First-principles data

With HSE06, we obtain for In3GaTeSeS2 [Pm, no. 6] (remark: doubtful) an electron effective mass m* of 0.36 m_e.
Calculations on the LaYIrGa (010) surface [Amm2, no. 38] (4.2 Å thick layer) with BEEF-vdW yield an E_vac − EF of 2.6 eV.
With MACE-MPA-0 (machine-learned potential), we obtain for the v(Pd)⁰ defect (next to 4 Pd, 1 Ti and 9 Zn) in TiPd2Zn3 [P4mm, no. 99] (24-atom supercell, referenced to the pure elements) a formation energy of 1.6 eV.
With HSE06, we obtain for the NbW2Mo (110) surface [Fm-3m, no. 225] (9.0 Å thick layer) a computed band gap of 0.0 eV.